First-principles data

Compound & Case & Method & Remark & Quadrupole coupling C_Q of ¹⁷O [MHz] & Field-gradient asymmetry η \\
\hline
a-In–Ga–Zn–O with cation ratio In:Ga:Zn = 5:1:3 & O atom (bonded to 2 In and 1 Zn; 3.12 Å from the defect) at interstitial H (charge +1; as a hydroxyl; nearest metals Zn at 2.4 Å, In at 2.7 Å, In at 2.9 Å, In at 2.9 Å and In at 2.9 Å) & r2SCAN & such values missed their lab check; a learned potential made the glass; includes a lasting rearrangement of the glass & 5.33 & 0.57 \\